Calculated properties

* C18H32MnN2O8P2 (P-1): r²SCAN+rVV10 electrons per atom (filled shells, C 2p) 2.8, band centre from the valence band top (filled shells, C 2p) -6.11 eV, electrons per atom (filled shells, P 3p) 1.3, band centre from the valence band top (filled shells, P 3p) -7.16 eV, electrons per atom (filled shells, O 2p) 5.0, band centre from the valence band top (filled shells, O 2p) -5.15 eV
* Hf4Ge2CN (P-3m1): r2SCAN mean Bader charge (Hf) 1.66 e, mean Bader charge (Ge) -1.20 e, mean Bader charge (C) -2.23 e, mean Bader charge (N) -2.02 e
* ScZr2Ni3Al3 (Amm2): r2SCAN shear modulus 60.9 GPa, Young's modulus 159 GPa, Poisson ratio 0.31, density 5.66 g/cm³, hydrostatic bulk modulus 137 GPa, universal anisotropy index 2.3
* Ba2Pd4Ge3As (P-4m2): r2SCAN formation energy -0.72 eV/atom